Calculated properties

SnPd$_{4}$Sc$_{2}$Mg in R$\bar{3}$m, (11$\bar{2}$0) surface, 6.8 Å thick
functional: WC
density of states within about 0.2 eV of the Fermi energy: 0.561 states/eV per atom

Y3PtIn3Sn2 in P-62m, (10-10) surface, 6.5 Å film
functional: HSE06
remark: doubtful: it includes the strain energy of another functional's geometry
E$_{surf}$: 0.80 J/m²

FeRuSrO$_{6}$ in P312, (11$\bar{2}$0) surface, 7.6 Å thick
functional: r²SCAN+rVV10
net magnetic moment μ: 0.44 μ_B/atom

CoIr$_{2}$Ru$_{3}$ in P$\bar{3}$m1
functional: PBEsol+DMFT
largest paramagnetic-state d-shell local moment at long times: 0.555 Bohr magnetons
max. d-shell μ$_{inst}$: 1.600 Bohr magnetons

L10 NiPt in P4/mmm, Ag substituting for Ni, 12.5% Ag
functional: LDA
density of states within about 0.4 eV of the Fermi energy: 1.616 states/eV per atom
spin polarization near the Fermi level: -25.38 %
total spin moment m$_{s}$ of the cell: 6.213 Bohr magnetons
largest atomic spin magnetic moment: 0.642 Bohr magnetons

Co$_{3}$TaTi$_{2}$ in Imma
functional: HSE06
calculated band gap: 0.00 eV

Co$_{2}$YSi$_{2}$ in I4/mmm, (100) surface, 3.8 Å thick
functional: vdW-DF3-opt2
calculated band gap: 0.00 eV

Sn$_{2}$Mg$_{2}$Sr in P4/nmm, neutral Sn-on-Mg antisite (5-fold site), periodic cell with 30 atoms
functional: r²SCAN
average outward breathing displacement of the defect's nearest neighbours: 0.076 Å
maximum displacement of a host atom from its unrelaxed position: 0.092 Å

OsRb$_{2}$F$_{2}$Cl$_{4}$ in C2/m, neutral F monovacancy, periodic cell with 36 atoms
functional: r²SCAN
average outward breathing displacement of the defect's nearest neighbours: 0.181 Å
maximum displacement of a host atom from its unrelaxed position: 0.209 Å

Sc2AlN in P63/mmc, C substituting for N, 25% C
functional: BLYP
density of states within about 0.4 eV of the Fermi energy: 0.576 states/eV per atom

Y3PtIn5 in P31m, Hg substituting for In (9-fold site), 1 in 15
functional: SCAN+rVV10
density of states within about 0.4 eV of the Fermi energy: 0.290 states/eV per atom

GaCu$_{2}$Ni$_{3}$ in Cmmm, neutral Ni monovacancy (next to 6 Cu, 2 Ga and 4 Ni), 36-atom cell, chemical potentials of the pure elements
functional: HSE06
remark: doubtful: it includes the strain energy of another functional's geometry
ΔE$_{f}$: 1.00 eV

CuFrO in Cmcm, (100) surface, 15.2 Å thick
functional: HSE06
E$_{surf}$: 0.19 J/m²

Ba4Zn2In in R-3m, (10-11) surface, 9.8 Å film
functional: HISS
density of states within about 0.2 eV of the Fermi energy: 0.665 states/eV per atom

AlCr in P4/nmm, neutral H interstitial defect, Al-rich limit, 32-atom supercell
functional: GGA-PBEsol
ΔE$_{f}$: -0.08 eV

SiGe$_{3}$C$_{4}$ in Cm, neutral Ge-on-C antisite (site 2 of 4), periodic cell with 32 atoms
functional: HSE06@PBE
calculated largest gap near E$_{F}$: 1.941 eV
calculated E$_{LUMO}$ − E$_{HOMO}$: 1.941 eV

AlCu$_{2}$Ca in P6$_{3}$/mmc, neutral Cu-on-Al antisite, 32-atom cell, chemical potentials of the pure elements
functional: GGA-PBEsol
remark: doubtful
ΔE$_{f}$: 0.80 eV

FeMo$_{2}$B$_{2}$ in P4/mbm, C-for-B substitution, 1 of 12 replaced
functional: MACE-MPA-0 (machine-learned potential)
substitutional energy: 1.72 eV

Mg4Au2In in R-3m
functional: r²SCAN-L
volume per atom: 20.4 Å³ per atom

Ca2LaInSe3S in Pm
functional: HSE06
average electron effective mass: 0.50 m_e

CrHfAs in P$\bar{6}$2m
functional: r²SCAN+rVV10
density of states within about 0.4 eV of the Fermi energy: 0.741 states/eV per atom

NaAlSe2 in I4/mcm
functional: evGW0@PBEsol
calculated minimum vertical band gap: 3.869 eV

Nb2NiSi2 in Immm
functional: PET-OMat-S (machine-learned potential)
G$_{VRH}$: 109.1 GPa
Young's modulus (Voigt–Reuss–Hill average): 274.7 GPa
Hill-averaged Poisson ratio: 0.259

L21 AlCu$_{2}$Ti
functional: SCAN
density of states within about 0.4 eV of the Fermi energy: 0.388 states/eV per atom